Simulation summary

MACE-MPA-0 (machine-learned potential) predicts that the (101̄0) surface plane of hexagonal close-packed Ru (7.0 Å thick film) has a surface energy of 2.86 J/m^2. LDA predicts that the (110) surface plane of ScInN₂ (No. 123) (6.8 Å thick film) (remark: doubtful: it includes the strain energy of another functional's geometry) has a surface energy of 1.23 J/m^2. PET-MAD-S 1.6 (machine-learned potential) predicts that the (001) surface plane of rock-salt ZrC (No. 225) (7.1 Å thick film) has a surface energy of 1.84 J/m^2. Experiment gives ZrC (Fm-3m) a mean surface energy of 0.9 J/m². rSCAN predicts that the (112̄0) surface plane of SnGe₂SeTe₂ (No. 156) (6.4 Å thick film) (remark: doubtful: it includes the strain energy of another functional's geometry) has a surface energy of 0.35 J/m^2. revPBE predicts that the (100) surface plane of WMo (No. 65) (9.4 Å thick film) (remark: doubtful: it includes the strain energy of another functional's geometry) has a surface energy of 3.54 J/m^2. PBEsol predicts that the (010) surface of Mo2GeSi3 (Amm2) (6.8 Å film) has a surface energy of 2.27 J/m^2. rigid-ion Morse (force field) predicts that the (100) surface plane of Mg₂Zn₃O₅ (No. 12) (13.6 Å thick film) has a surface energy of 1.41 J/m^2. SevenNet-l3i5 (machine-learned potential) gives the (001) surface plane of LaMnSi₂ (No. 63) (8.1 Å thick film) a surface energy of 1.23 J/m^2. PET-OMat-S (machine-learned potential) predicts that the (001) surface plane of RuNiGeSi (No. 4) (9.3 Å thick film) has a surface energy of 1.76 J/m^2. MACE-MPA-0+D3(BJ) (machine-learned potential) gives the (010) surface plane of Ti₂N₂O (No. 36) (9.0 Å thick film) a surface energy of 1.48 J/m^2. LDA predicts that the (112̄0) surface plane of WC-type NbN (5.8 Å thick film) has a surface energy of 3.36 J/m^2. PBE gives the (001) surface plane of AgP₂ (No. 14) (3.6 Å thick film) (remark: doubtful: it includes the strain energy of another functional's geometry) a surface energy of 0.66 J/m^2. PET-OMat-S (machine-learned potential) predicts that the (010) surface plane of MoAg (No. 11) (8.2 Å thick film) has a surface energy of 1.71 J/m^2. EAM (force field) gives the (110) surface of FeCoPd (I4mm) (7.8 Å film) a surface energy of 1.79 J/m^2. r²SCAN gives the (10-10) surface of Mo3CP2 (R32) (4.7 Å film) (remark: doubtful: it includes the strain energy of another functional's geometry) a surface energy of 2.24 J/m^2. r²SCAN gives the (100) surface plane of MgZn₄O₅ (No. 82) (10.8 Å thick film) (remark: doubtful: it includes the strain energy of another functional's geometry) a surface energy of 1.89 J/m^2. PET-OMat-S+D3(BJ) (machine-learned potential) predicts that the (100) surface of Hg4ZnTe5 (Imm2) (6.7 Å film) has a surface energy of 0.31 J/m^2. SevenNet-0 (machine-learned potential) predicts that the (101̄1) surface plane of Gd₂O₂Se (No. 164) (9.0 Å thick film) has a surface energy of 1.16 J/m^2. PBEsol predicts that the (0001) surface plane of rh-In₂O₃ (7.3 Å thick film) has a surface energy of 1.13 J/m^2. rigid-ion Morse (force field) predicts that the (101̄1) surface plane of Sc₂O₃ (No. 167) (6.6 Å thick film) (remark: doubtful) has a surface energy of 1.96 J/m^2. PBE gives the (112̄0) surface plane of CdBeSeTe (No. 156) (6.2 Å thick film) a surface energy of 0.24 J/m^2. PBEsol predicts that the (101̄0) surface plane of FePd (No. 194) (6.9 Å thick film) has a surface energy of 1.84 J/m^2. r²SCAN predicts that the (112̄0) surface plane of LaAlH₆ (No. 166) (12.9 Å thick film) (remark: doubtful: it includes the strain energy of another functional's geometry) has a surface energy of 0.51 J/m^2. MACE-MPA-0 (machine-learned potential) gives the (001) surface plane of rock-salt ScSb (No. 225) (11.8 Å thick film) a surface energy of 0.53 J/m^2. PBEsol gives the (100) surface plane of NbO₂ (No. 12) (12.2 Å thick film) a surface energy of 1.43 J/m^2. r²SCAN gives the (110) surface plane of PtNi₄Al₅ (No. 123) (6.1 Å thick film) (remark: doubtful: it includes the strain energy of another functional's geometry) a surface energy of 1.64 J/m^2. r²SCAN gives the (010) surface of PbSnS2 (Amm2) (8.2 Å film) a surface energy of 0.28 J/m^2. vdW-DF gives the (100) surface plane of Pt₂GeSi (No. 51) (9.8 Å thick film) (remark: doubtful: it includes the strain energy of another functional's geometry) a surface energy of 0.43 J/m^2. PBEsol predicts that the (100) surface plane of InGa₂PAs₂ (No. 119) (6.1 Å thick film) has a surface energy of 0.71 J/m^2. PBE predicts that the (100) surface plane of YTaGa₆ (No. 107) (8.0 Å thick film) (remark: doubtful: the cells may differ in a second way, such as a distortion that only some of them made, so their differences needn't come from the stated change) has a surface energy of 1.00 J/m^2. PET-MAD-S 1.6 (machine-learned potential) gives the (112̄0) surface plane of In₂NAs (No. 156) (5.8 Å thick film) a surface energy of 0.50 J/m^2. PBEsol gives the (112̄0) surface plane of CdSnP₂ (No. 156) (4.2 Å thick film) a surface energy of 0.43 J/m^2.